Computed values

gas-phase reaction TaCl4(NHMe) → TaCl4 + NHMe | a collision-limit estimate on ωB97M-V//PBE0-D3(BJ) (remark: not checked against measurements) | log10(k∞,max/s⁻¹) at 200 °C -16.3 | log10(k∞,max/s⁻¹) at 300 °C -10.2 | log10(k∞,max/s⁻¹) at 400 °C -5.9
CaCu2Si2 (space group I4/mmm), r2SCAN structure | r2SCAN | specific Sharvin conductance, (001) plane 0.676 ×10¹⁵ S/m² | specific Sharvin conductance, (100) plane 0.562 ×10¹⁵ S/m² | specific Sharvin conductance, (110) plane 0.555 ×10¹⁵ S/m² | specific Sharvin conductance, (101) plane 0.590 ×10¹⁵ S/m² | specific Sharvin conductance, (111) plane 0.569 ×10¹⁵ S/m²
wurtzite GaN containing 25 at.% dysprosium relative to total cations, stress-free, one quasi-random Ga36Dy12N48 cell, uniform polarization reversal through the layered hexagonal structure | PBEsol (remark: the same calculation in r2SCAN+rVV10 missed its lab check; real films switch at far lower fields) | intrinsic coercive field for forward switching, from the steepest slope of the energy path 26.5 MV/cm | intrinsic coercive field for backward switching, from the steepest slope of the energy path 25.0 MV/cm
polar orthorhombic (Pca21) ZrO2 with Zn on 3.12% of the cation sites and compensating vacancies on 1.56% of the O sites, stress-free, one quasi-random Zr31ZnO63 cell | r2SCAN+rVV10 | ECN of Zn 5.0 | average bond length l_av of Zn 2.086 angstrom | ECN of Zr 6.7 | average bond length l_av of Zr 2.142 angstrom | ECN of O 3.4 | average bond length l_av of O 2.140 angstrom
amorphous indium-gallium oxide (1:5 In:Ga), O atom (bonded to 1 In and 2 Ga; 3.62 Å from the defect) at interstitial H (charge +1; as a hydroxyl; nearest metals Ga at 2.3 Å, Ga at 2.4 Å, Ga at 2.5 Å, In at 3.1 Å and In at 3.2 Å) | r2SCAN (remark: not checked against measurements; a learned potential made the glass; without the cell's charged background, about 0.2 eV higher per unit of positive charge; with the core hole its sign may differ) | initial-state O 1s core-level binding energy shift relative to the O average in the defect-free film 0.21 eV | defect-induced initial-state shift in the O 1s binding energy of the same atom 0.13 eV
wurtzite AlN, manganese-for-aluminum substitution (Mn_Al), neutral, 4 unpaired electrons | HSE06 | on-site spring constant k_min of manganese in the most compliant direction 15.2 eV/Å² | intermediate principal on-site spring constant k_mid of manganese 15.2 eV/Å² | Mn self-force constant along the stiffest principal axis 19.5 eV/Å²
surface reaction Zn(C2H5)2_ads → Zn(C2H5)_ads + C2H5_ads on Mo(110) with a Zn precoverage of 14.3 × 10¹⁴ atoms/cm², 1.12 nm² cell | RPBE//rev-vdW-DF2 | E_TS relative to the gas-phase reactant 0.51 eV | change in apparent activation energy relative to the clean surface, both measured from the gas phase 1.03 eV
single Cu atom on freestanding 1H-WSe2 monolayer with an Se divacancy formed by removing the top and bottom Se atoms of one column | RPBE on r2SCAN+rVV10 geometries (remark: the same calculation in r2SCAN+rVV10 missed its lab check) | depth of the deepest binding site below the free-atom energy (positive if bound) 1.90 eV | E_TS (through-sheet penetration, free atom = 0) 0.85 eV | energy at the global minimum site vs. adatom on the pristine sheet -1.45 eV | transition-state energy of through-layer migration, adatom on the pristine layer as reference 1.30 eV
clean Cu(111) surface, surface Cu atom (bonded to 9 Cu, and to Br and Ti of the adsorbate; 0.1 Å above the adsorbate-free surface's top heavy atom; one of 2 alike) beside intact adsorbed TiBr4, coverage 1.14 per nm² | r2SCAN on r2SCAN+rVV10 geometries | Bader effective charge of copper in the ground state 0.09 e | Cu Bader charge (core-hole state, incl. hole charge) 0.60 e
amorphous indium-gallium oxide (2:1 In:Ga), O atom (neighbours Ga at 1.90 Å (which has 5 O), Ga at 1.91 Å (4 O), In at 2.25 Å (6 O), In at 2.43 Å (6 O); 3.97 Å from the defect) at an O vacancy (charge +2; the missing O was bonded to 1 In and 2 Ga; nearest metals Ga at 2.1 Å, In at 2.4 Å, Ga at 2.6 Å, In at 3.3 Å and In at 3.3 Å) | r2SCAN (remark: such values missed their lab check; a learned potential made the glass; the sign means little, as η is near 1) | C_Q(¹⁷O) 3.32 MHz | η (EFG) 0.93
amorphous InGaZnO4 (cooled at 3 K/ps), Ga atom (bonded to 4 O; 2.86 Å from the defect) at interstitial H (charge -1; as a hydroxyl; nearest metals Ga at 2.3 Å, Ga at 2.5 Å, In at 2.7 Å, In at 2.9 Å and Ga at 2.9 Å) | LAK on r2SCAN geometries (remark: such values missed their lab check; a learned potential made the glass; it may ionize in a larger cell; metals trap two of the electrons, and in HSE06 such forms are almost never as stable as charge +1; includes a lasting rearrangement of the glass) | ⁷¹Ga NMR quadrupolar coupling parameter C_Q 21.7 MHz
amorphous Ga2O3, O atom (bonded to 3 Ga; 2.93 Å from the defect) at an O vacancy (charge +2; the missing O was bonded to 3 Ga; nearest metals Ga at 2.0 Å, Ga at 2.1 Å, Ga at 2.7 Å, Ga at 3.0 Å and Ga at 3.0 Å) | LAK on r2SCAN geometries (remark: such values missed their lab check; a learned potential made the glass) | C_Q(¹⁷O) 5.19 MHz
quartz (SiO2) (space group P3221), zinc-for-silicon substitution (Zn_Si), net spin 1 μB at charge +1 and 0 μB at charge 0, in a metastable form at charge +1 | HSE06 + one-dimensional multiphonon theory (remark: it has rearranged away from the named sites; the same atoms are lower as another defect; one vibration describes it poorly; other routes probably dominate; such values missed their lab check badly, and real capture can be far faster) | hole trapping cross-section at room temperature, direct multiphonon mechanism, trap charge 0 before capture 1.9e-15 cm² | hole trapping cross-section at 150 K, direct multiphonon mechanism, trap charge 0 before capture 2.9e-15 cm² | hole trapping cross-section at 450 K, direct multiphonon mechanism, trap charge 0 before capture 1.4e-15 cm² | direct multiphonon rate coefficient for hole capture at room temperature into the defect with initial charge q = 0 1.1e-08 cm³/s | E_a of the hole-capture cross-section σ_p(T) around 300 K (initial charge state q = 0) -0.02 eV
isolated Pt adatom on Rh(100) | r2SCAN+rVV10 (remark: this method missed its lab check on barriers; the program warned about an electronic state) | E_d (hopping, easiest direction) 1.019 eV | E_exch, barrier for swapping with a top-layer atom 1.112 eV
amorphous gallium-zinc oxide (1:2 Ga:Zn), O atom (bonded to 4 Zn; 2.43 Å from the defect) at interstitial H (charge +1; as a hydroxyl; nearest metals Zn at 2.3 Å, Zn at 2.4 Å, Ga at 2.5 Å, Zn at 2.5 Å and Zn at 2.6 Å) | HSE06 on r2SCAN geometries (remark: such values missed their lab check; a learned potential made the glass) | C_Q(¹⁷O) 2.66 MHz
Br atom elimination from SbBr2(NH2) upon gas-phase electron capture to leave the SbBr(NH2)⁻ anion | B2GP-PLYP-D3(BJ)//ωB97X-D3(BJ) (remark: not checked against measurements) | thermochemical threshold E_th(0 K) 1.37 eV